SrPbCo4C4 in I422 by MACE-MPA-0 (machine-learned potential) (remark: without LO-TO splitting) -> highest Γ-point phonon frequency 905 cm^-1
Sc2Ni4AlSi3 in P-4m2 by PET-OMat-S (machine-learned potential) (remark: without LO-TO splitting) -> highest Γ-point phonon frequency 414 cm^-1
FrRb2Ag3Sb2 in R-3m by PET-MAD-S 1.6 (machine-learned potential) (remark: without LO-TO splitting) -> highest Γ-point phonon frequency 194 cm^-1
Nb4Mo2C3 in P3m1 by PET-OMat-S (machine-learned potential) (remark: without LO-TO splitting) -> highest Γ-point phonon frequency 628 cm^-1